Q: What does PBE0-D3(BJ)//ωB97X-D3(BJ) give for the gas-phase dissociative electron attachment e⁻ + SiMe3(acac) → SiMe2(acac) + CH3⁻ (acac: acetylacetonato) (remark: not checked against measurements)?
A: The 0 K thermochemical limit for the reaction is 1.80 eV.

Task: estimate the HSE06 on r²SCAN geometries result for an O atom (bonded to 2 In and 2 Zn; 3.45 Å from the defect) at an O vacancy holding two H (charge +2; as one H on metal and a hydroxyl; the missing O was bonded to 1 In, 1 Ga and 2 Zn; nearest metals In at 2.0 Å, Zn at 2.2 Å, Zn at 2.4 Å, Ga at 2.6 Å and Zn at 3.5 Å) in amorphous In-Ga-Zn oxide (In:Ga:Zn = 1:1:2) (remark: such values missed their lab check; a learned potential made the glass; includes a lasting rearrangement of the glass).
Answer: ¹⁷O QCC (C_Q) 4.28 MHz

Task: estimate the CCSD(T)//ωB97X-D3(BJ) result for the gas-phase dissociative electron attachment e⁻ + GeCl2Br2 → GeClBr2⁻ + Cl (remark: not checked against measurements).
Answer: 0 K thermochemical limit for the reaction -0.13 eV

Q: What does transition-state theory on r²SCAN+rVV10 give for the reaction [C2H3O2]* + Mo(MeCp)(CO)2(NO) → [C2H3O2]Mo(MeCp)(CO)(NO)* + CO (Mo(MeCp)(CO)2(NO) = dicarbonyl(methylcyclopentadienyl)(nitrosyl)molybdenum) at a full inhibitor layer of acetic acid (bound by AcOH → C2H3O2* + ½ H2; 5.6 per nm²) on bare TiN(100) slab (1.78 nm² surface unit cell, gas-phase pressure of 10 Pa) (remark: not checked against measurements; a higher saddle may lie on the way; an unconfirmed saddle; other bonds change too; with estimated vibrations)?
A: The log10 of the net rate per site in s⁻¹ at 150 °C, for this reaction in the absence of competing ones is -24.1, the log10 of the net rate per site in s⁻¹ at 250 °C, for this reaction in the absence of competing ones is -20.2 and the log10 of the net rate per site in s⁻¹ at 350 °C, for this reaction in the absence of competing ones is -17.5.

Q: What does r²SCAN+rVV10 give for the reaction H* + H* → H2(g) (recombinative desorption) with one atom from each of two neighbouring top atoms that aren't dimerised (GeH-H and GeH-H) on H-covered Si(001)-2×1, with its top two layers of Ge (in-plane supercell area 2.36 nm²) (remark: this method missed its lab check on barriers; a lower path may exist)?
A: The energy barrier is 2.19 eV and the Eb,rev referenced to the adsorbed products is 2.27 eV.

Task: estimate the r²SCAN result for hafnium-doped β-Ga₂O₃ (C2/m) at a doping level of 6.3×10²⁰ cm⁻³ (1.67% of the gallium sites) (neutral dopants periodically arranged on sites with 6-fold oxygen coordination, undoped lattice constants from r2SCAN, SOC omitted) (remark: not checked against measurements).
Answer: EF − EC 0.826 eV

Q: What does CCSD(T)//ωB97X-D3(BJ) give for the ionizing collision of an electron with a free MoH₂F₂ molecule producing MoHF₂ + H⁺ + 2e (remark: not checked against measurements; a ground state's spin is unsure)?
A: The 0 K thermochemical limit for the reaction is 16.16 eV.

Task: estimate the LAK on r²SCAN geometries result for an O atom (bonded to 3 In and 1 Zn; 2.67 Å from the defect) at interstitial H (charge -1; as H on metal; nearest metals In at 1.7 Å, In at 2.1 Å, Zn at 2.9 Å, Ga at 3.0 Å and In at 3.1 Å) in amorphous In-Ga-Zn-O (In:Ga:Zn = 4:2:3) (remark: such values missed their lab check; a learned potential made the glass; usually not the lowest form at this charge).
Answer: ¹⁷O QCC (C_Q) -2.09 MHz

Task: estimate the B2GP-PLYP-D3(BJ)//ωB97X-D3(BJ) result for the gas-phase dissociative ionization e⁻ + SiMeI2 → SiI2⁺ + CH3 + 2 e⁻ (remark: not checked against measurements).
Answer: 0 K thermochemical limit for the reaction 10.70 eV

Q: What does PBEsol at r²SCAN's lattice give for N on O's site next to interstitial Ga in beta-Ga2O3 (space group C2/m) (charge +2, at a 3-fold site of O and a 4-fold site of Ga, C1 but nearly Cs symmetry, local vibrational mode: the only one, mainly a stretch of Ga-N) (remark: its lab check passed, but had no case like this)?
A: The harmonic frequency is 827 cm-1.

Q: What does rev-vdW-DF2 give for CO adsorbed on Mo(110) already carrying 11.4 O adatoms per square nanometre (slab cell with a surface area of 1.75 nm²) (remark: this method missed its lab check on clean surfaces; the layer rearranges into a higher form than its reference, and a lower one may exist; the layer has a lower arrangement that the search missed; the clean surface's cell may differ in width)?
A: The ΔE_ads relative to the clean surface (positive = weaker adsorption) is 0.66 eV.

Task: estimate the r²SCAN+rVV10 result for the band of the rock of NH2 bonded to Si (mixed with the motion of the slab's own bonds; 3 modes per cell) at the reacting site before the step N-H* + Hf(NEtMe)4 → N-Hf(NEtMe)3* + HNEtMe on α-cristobalite SiO₂(101) slab bearing 4.9 NH₂ per square nanometer of surface (1.6 nm² per periodic cell) (remark: such values missed their lab check in r2SCAN+rVV10; one of several forms of this termination).
Answer: harmonic band position averaged over modes with intensities as weights 917 cm-1 and harmonic frequency of the deuterated isotopologue (D replacing H) 764 cm-1

Q: What does r²SCAN+rVV10//rev-vdW-DF2 give for Si-terminated IrSi(011) slab (axes b < a < c) carrying adsorbed CH₃F (remark: the same calculation in rev-vdW-DF2 missed its lab check on binding energies)?
A: The adsorption Gibbs free energy ΔG_ads(T, p) at T = 200 °C and p = 10 Pa, harmonic approximation is 0.59 eV, the adsorption Gibbs free energy ΔG_ads(T, p) at T = 300 °C and p = 10 Pa, harmonic approximation is 0.79 eV and the adsorption Gibbs free energy ΔG_ads(T, p) at T = 400 °C and p = 10 Pa, harmonic approximation is 0.99 eV.

Task: estimate the B2GP-PLYP-D3(BJ)//ωB97X-D3(BJ) result for the gas-phase dissociative electron attachment e⁻ + OMCTS → C7H21O4Si4 (SMILES C[Si]1O[Si](C)(C)O[Si](C)(C)O[Si](C)(C)O1) + CH3⁻ (parent molecule: octamethylcyclotetrasiloxane) (remark: not checked against measurements).
Answer: 0 K thermochemical limit for the reaction 4.07 eV

Task: estimate the HSE result for hydrogen interstitial (H_i) in a-In-Ga-Zn-O with In:Ga:Zn = 1:3:2 (averaged across sites) (remark: a learned potential made the glass; not checked against measurements; some of its traps are shallow in r2SCAN, and may ionise in a larger cell).
Answer: hydride-to-hydroxyl conversion energy at charge -1 with two electrons trapped beside the OH -0.37 eV

Task: estimate the r²SCAN ΔSCF on HSE06 geometries result for an O atom (bonded to 2 Si at 1.63 to 1.65 Å with an angle of 140°; 3.2 Å from the defect's centre; 2.3 Å into the amorphous SiO2 from the interface at the Ga face (0001) of GaN) at an O vacancy (charge 0; 4.4 Å into the amorphous SiO2 from the interface at the Ga face (0001) of GaN) in a stack of SiO₂/GaN (polar faces) (remark: atoms' shifts narrowly missed their lab check; one small model of the interface).
Answer: ΔBE (O 1s, same atom, with defect minus without) 0.00 eV

Task: estimate the r²SCAN + harmonic transition-state theory result for regular Zn–O bond near the interface between amorphous InGaZn₄O₇ and amorphous HfO₂ on top of it (0.2 Å into the amorphous HfO2 from interface 1, total charge 0, reaction: among the atoms of Zn-O + H2O, a step that breaks O-Hf and O-H and forms Ga-O, Zn-O, Zn-O, O-Hf and O-H) (remark: one path at one site in one model; a more direct path may be much lower; only H's modes are counted; no tunnelling; not checked against measurements).
Answer: forward kinetic isotope effect, kH/kD, at 125 °C 2.3 and forward kinetic isotope effect, kH/kD, at 400 °C 1.7

Task: estimate the r²SCAN result for interstitial F at the Σ3 (111)[11̄0] symmetric tilt grain boundary in CsCl-type RuAl (3.24 solutes per nm² of boundary).
Answer: minimum F-Al distance 2.04 Å, Q_Bader of solute F -0.96 e and extra boundary-normal displacement of the grains compared with the clean boundary (positive = expansion) 0.07 Å

Task: estimate the LAK ΔSCF on r²SCAN geometries result for an O atom (neighbours Ga at 1.82 Å (which has 4 O), Zn at 1.93 Å (4 O), In at 2.11 Å (5 O)) in am-InGaZnO₄ (defect-free, melt-quenched sample 4) (remark: not checked against measurements; a learned potential made the glass).
Answer: O 1s BE shift vs. mean O BE of the defect-free film -0.07 eV

Task: estimate the rev-vdW-DF2 result for the saddle-point configuration for an inward O hop at the (Al,Co)-terminated CoAl(110) surface (the most weakly bound atom of an adsorbed layer of 10.3 O atoms/nm² (7 per cell), with the others left on the surface, between its most stable site up to 2.15 Å deep and that 2.15 to 4.3 Å deep).
Answer: signed vertical distance of O above the clean slab's top atoms -1.90 Å, nearest O–Co separation 1.81 Å, nearest O–Al separation 1.87 Å, distance from O to its nearest O neighbor in the adlayer 3.41 Å and net Bader charge of O -1.46 e

Q: What does ωB97M-V//r²SCAN+rVV10 with a CCSD(T) cluster correction give for the reaction NH2* + aniline → NHPh* + NH3 on NH₂- and H-passivated Si(100)-(2×1) with one of each on every dimer and the NH₂ groups lined up on a single side of the row (in-plane cell area 1.18 nm²) (remark: not checked against measurements)?
A: The ΔE_rxn (separated reactants → adsorbed products) is -0.70 eV, the reaction energy from the separated reactants to the separated products is -0.30 eV and the reaction energy for desorption of the gaseous product is 0.40 eV.

Task: estimate the r²SCAN + T-matrix and Boltzmann transport result for a Sb_B center in c-boron nitride (charge state +1, 1 unpaired electron, free-carrier scattering neglected, defect concentration 1 × 10²⁰ cm⁻³) (remark: this method missed its lab check on dopants that give free carriers; the defect's scattering is probably a little low; leaves out scattering by the defect's spin or reorientation).
Answer: average phonon-defect relaxation rate 1/τ at 3 THz, force-constant change only 0.41 ns⁻¹, average phonon-defect relaxation rate 1/τ at 4 THz, force-constant change only 1.4 ns⁻¹, average phonon-defect relaxation rate 1/τ at 6 THz, force-constant change only 9.2 ns⁻¹, average phonon-defect relaxation rate 1/τ at 8 THz, force-constant change only 45 ns⁻¹, average phonon-defect relaxation rate 1/τ at 12 THz, force-constant change only 240 ns⁻¹ and average phonon-defect relaxation rate 1/τ at 16 THz, force-constant change only 150 ns⁻¹

Q: What does r²SCAN+rVV10//rev-vdW-DF2 give for AlCp adsorbed on Al/Rh-terminated RhAl(110) (remark: the same calculation in rev-vdW-DF2 missed its lab check on binding energies)?
A: The adsorption Gibbs free energy ΔG_ads(T, p) at T = 200 °C and p = 10 Pa, harmonic approximation is -2.35 eV, the adsorption Gibbs free energy ΔG_ads(T, p) at T = 300 °C and p = 10 Pa, harmonic approximation is -2.10 eV and the adsorption Gibbs free energy ΔG_ads(T, p) at T = 400 °C and p = 10 Pa, harmonic approximation is -1.86 eV.

Q: What does binary-encounter-Bethe (BEB) theory on Hartree-Fock orbitals with an ωB97M-V threshold give for gaseous SiCl3(acac) (name: (acetylacetonato)trichlorosilane) (remark: not checked against measurements)?
A: The total cross section for ionization by electron impact at 70 eV is 24.4 Å², the total cross section for ionization by electron impact at 100 eV is 24.0 Å², the total cross section for ionization by electron impact at 200 eV is 19.3 Å², the total cross section for ionization by electron impact at 500 eV is 11.4 Å² and the total cross section for ionization by electron impact at 1000 eV is 6.92 Å².